DFT results

GGA-PBEsol gives TiWCuNi (space group F-43m, #216) a formation energy of 0.14 eV per atom.